First-principles data

Within DFT-r2SCAN, orthorhombic Sr2SnO4 (No. 55) is found to have an a-axis hole effective mass of 2.4 m_e, a hole effective mass along c of 6.7 m_e and a hole effective mass along [010] of 17 m_e.